At the DFT-r2SCAN level, AuCu3-type Pt3Tm (111) (4.7 Å film) shows a spin polarisation near the Fermi level of -59.49 % and a highest spin moment of any atom of 1.677 μB.
At the r2SCAN+SOC level, BaInRh2 (11-20) (R-3m, rhombohedral) (6.9 Å film) (remark: doubtful: it includes the strain energy of another functional's geometry) shows a surface energy σ of 1.0 J/m^2.
At the AM05 level, NiSi2 (Fm-3m, cubic) shows a density of states within about 0.4 eV of the Fermi energy of 0.290 states/eV per atom.
According to PBEsol+D3(BJ), a neutral S-site vacancy (V_S) (4-fold site) in a sheet of S3Sn2 (30-atom cell) has a valence band maximum below the vacuum level of 5.2 eV.
At the r2SCAN+rVV10 level, F replacing N (F_N) in θ-NTa (1 in 18) shows a density of states within about 0.4 eV of the Fermi energy of 0.150 states/eV per atom.
At the DFT-HSE06 level, CsHfTe2 (R3m, rhombohedral) shows a volume of 34 Å^3/atom.
According to SCAN+rVV10, AsCuZn (P63mc, hexagonal) (remark: doubtful: it includes the strain energy of another functional's geometry) has a heat of formation of -0.1 eV/atom.
According to TPSSh, KLaSe4Si (P21, monoclinic) has a calculated widest gap in the density of states around EF of 3.014 eV and a calculated energy gap between occupied and unoccupied states of 3.014 eV.
According to DFT-HSE06, Fe2MnNi2 (110) (P4/mmm, tetragonal) (5.2 Å film) has a density of states within about 0.2 eV of the Fermi energy of 0.160 states/eV per atom, a spin polarisation near the Fermi level of 47.48 % and a highest spin moment of any atom of 4.315 μB.
At the DFT-PBEsol level, a neutral Pt vacancy in Ta3Pt (Pm-3n) (32-atom cell) shows a density of states within about 0.4 eV of the Fermi energy of 0.939 states/eV per atom.
According to DFT-HSE06, La2Sb (100) (Pnma, orthorhombic) (10.3 Å film) has a work function Φ of 2.5 eV.
At the WC level, Se replacing S (Se_S) (site 2 of 4) in wurtz-kesterite Ag2S4SiZn (1 in 16) (remark: doubtful: it includes the strain energy of another functional's geometry) shows a substitution energy E_sub of 0.4 eV.
At the DFT-r2SCAN level, Hg substituting for Ga in YPd8Ga4 (C2/m) (1 in 8) shows a substitution energy E_sub of 1.5 eV.
At the DFT-HSE06 level, Se replacing Te (Se_Te) (site 3 of 6) in Ge3Sc2Te6 (Cm, monoclinic) (1 in 18) shows a density of states within about 0.4 eV of the Fermi energy of 0.149 states/eV per atom.
At the DFT-r2SCAN level, the (001) surface of Ag4Cu3 (C2/m) (22.6 Å film) shows a surface energy σ of 1.1 J/m^2.
According to DFT-PBEsol, Co6HfSi6Zr2 (I4/mmm, tetragonal) has a heat of formation of -0.9 eV/atom.
At the PET-OMat-S (machine-learned potential) level, the (110) surface of HfWO4 (I41md) (9.6 Å film) shows a surface energy σ of 1.4 J/m^2.
At the DFT-HSE06 level, perovskite CrEuO3 (001) (8.0 Å film) (remark: not the ground state; doubtful: it includes the strain energy of another functional's geometry) shows a surface energy σ of 1.5 J/m^2.
According to DFT-r2SCAN, NaYSSe (R3m) has a heat of formation of -2.1 eV/atom.
According to PET-OMat-S (machine-learned potential), As3BGa3N (Cm, monoclinic) has a heat of formation of -0.1 eV/atom.
According to DFT-HSE06, Ga replacing Sn (Ga_Sn) (next to 3 S and 3 Te) in Pb4S3Sn2Te3 (P3m1, trigonal) (1 in 6) has a calculated widest gap in the density of states around EF of 0.386 eV and a calculated energy gap between occupied and unoccupied states of 0.000 eV.
At the MACE-MPA-0 (machine-learned potential) level, AlAsNi5 (P4/mmm, tetragonal) shows a volume of 12 Å^3/atom.
According to MACE-MPA-0 (machine-learned potential), AgAu5Ti4 (Cmmm, orthorhombic) has an elastic-constant Debye temperature TD of 221.5 K.
At the DFT-r2SCAN level, Cu2O4ScY (P-3m1, trigonal) shows a volume of 14 Å^3/atom.
At the MS-PBEl level, Ti2CoAl (Cm) shows a density of states within about 0.4 eV of the Fermi energy of 0.883 states/eV per atom, a spin polarisation near the Fermi level of -10.83 % and a highest spin moment of any atom of 0.875 μB.
At the DFT-r2SCAN level, a neutral S-site vacancy (V_S) (site 6 of 6) in a sheet of S6Se2Sn3Ta (36-atom cell) shows a thickness excluding van der Waals radii of 3.626 angstrom, an average outward relaxation of the first-neighbor shell around the defect of 0.297 angstrom and a largest displacement magnitude among host-lattice atoms of 0.602 angstrom.
According to DFT-PBEsol, BrO9V4 (P1, triclinic) (far pair) has a total magnetization of the cell of 2 μB and a highest spin moment of any atom of 0.358 μB.
At the DFT-PBEsol level, the (010) surface of AgInTe2 (Pna21) (4.5 Å film) shows a conduction band minimum below the vacuum level of 3.7 eV.
According to DFT-r2SCAN, AgCuGa4VZr (Pmm2, orthorhombic) (remark: doubtful: the cells may be in different spin or electronic states, so their differences needn't come from the stated change) has a volume of 16 Å^3/atom.
At the DFT-PBEsol level, LaN2OTa (P21/m, monoclinic) (remark: without LO-TO splitting) shows a highest-frequency Γ mode without LO–TO splitting of 812 cm-1.
According to DFT (LDA), InAl2P2As (P63mc) has a calculated widest gap in the density of states around EF of 0.796 eV and a calculated energy gap between occupied and unoccupied states of 0.796 eV.
At the r2SCAN+rVV10 level, In replacing Tl (In_Tl) in F6PdTl2 (P-3m1, trigonal) (1 in 6) shows a substitution energy E_sub of 0.3 eV.